First-principles data

C10H5ClS3 in P-1 by rVV10 => E_f 0.00 eV atom⁻¹